First-principles data

- rhombohedral NaTlO₂ (R3̄m, rhombohedral): G₀W₀@r2SCAN, before the exciton computed fundamental gap from G0W0 without electron–hole interaction 1.97 eV
- tetragonal strontium gallium tantalate (I4/m, tetragonal): G₀W₀@r2SCAN, before the exciton computed fundamental gap from G0W0 without electron–hole interaction 6.37 eV
- orthorhombic Mg₂SiSe₄ (Pnma, orthorhombic): G₀W₀@r2SCAN, before the exciton computed fundamental gap from G0W0 without electron–hole interaction 3.86 eV
- monoclinic Zn₃Ta₂O₈ (C2/c, monoclinic): G₀W₀@r2SCAN, before the exciton computed fundamental gap from G0W0 without electron–hole interaction 5.80 eV
- monoclinic Hg₂ZnTe₃ (Cc, monoclinic): G₀W₀@r2SCAN, before the exciton computed fundamental gap from G0W0 without electron–hole interaction 0.49 eV
- Rb2PaF7 (C2/c): G₀W₀@r2SCAN, before the exciton computed fundamental gap from G0W0 without electron–hole interaction 9.16 eV
- rhombohedral TlSbO₃ (R3̄, rhombohedral): G₀W₀@r2SCAN, before the exciton computed fundamental gap from G0W0 without electron–hole interaction 4.03 eV
- orthorhombic yttrium scandate (Ibca, orthorhombic): G₀W₀@r2SCAN, before the exciton computed fundamental gap from G0W0 without electron–hole interaction 6.24 eV
- KNbWO6 (Ima2): G₀W₀@r2SCAN, before the exciton computed fundamental gap from G0W0 without electron–hole interaction 4.93 eV
- triclinic CdGe₂O₅ (P1̄, triclinic): G₀W₀@r2SCAN, before the exciton computed fundamental gap from G0W0 without electron–hole interaction 4.27 eV
- monoclinic silver tellurite (P2₁/c, monoclinic): G₀W₀@r2SCAN, before the exciton computed fundamental gap from G0W0 without electron–hole interaction 3.09 eV
- monoclinic TlThF₅ (P2₁/c, monoclinic): G₀W₀@r2SCAN, before the exciton computed fundamental gap from G0W0 without electron–hole interaction 7.73 eV
- zinc selenide: G₀W₀@r2SCAN, before the exciton computed fundamental gap from G0W0 without electron–hole interaction 2.75 eV
- wolframite indium tantalate (P2/c, monoclinic): G₀W₀@r2SCAN, before the exciton computed fundamental gap from G0W0 without electron–hole interaction 5.71 eV
- monoclinic LuPtF₇ (P2₁/c, monoclinic): G₀W₀@r2SCAN, before the exciton computed fundamental gap from G0W0 without electron–hole interaction 6.30 eV
- orthorhombic LGSe: G₀W₀@r2SCAN, before the exciton computed fundamental gap from G0W0 without electron–hole interaction 3.78 eV
- tetragonal KNa₂BN₂ (I4/mmm, tetragonal): G₀W₀@r2SCAN, before the exciton computed fundamental gap from G0W0 without electron–hole interaction 4.24 eV
- LiGaS2 (Pna21): G₀W₀@r2SCAN, before the exciton computed fundamental gap from G0W0 without electron–hole interaction 4.90 eV
- rhombohedral CdAl₄Sb₄S (R3m, rhombohedral): G₀W₀@r2SCAN, before the exciton computed fundamental gap from G0W0 without electron–hole interaction 1.56 eV
- orthorhombic In₂AlN₃ (Cmc2₁, orthorhombic): G₀W₀@r2SCAN, before the exciton computed fundamental gap from G0W0 without electron–hole interaction 2.20 eV
- tetragonal Sr₂HoNbO₆ (I4/m, tetragonal): G₀W₀@r2SCAN, before the exciton (remark: 4f levels left out) computed fundamental gap from G0W0 without electron–hole interaction 5.37 eV
- orthorhombic LiGe₂N₃ (Cmc2₁, orthorhombic): G₀W₀@r2SCAN, before the exciton computed fundamental gap from G0W0 without electron–hole interaction 4.78 eV
- rhombohedral NaTaN₂ (R3̄m, rhombohedral): G₀W₀@r2SCAN, before the exciton computed fundamental gap from G0W0 without electron–hole interaction 2.30 eV
- Sr3Ga3N5 (P-1): G₀W₀@r2SCAN, before the exciton computed fundamental gap from G0W0 without electron–hole interaction 2.76 eV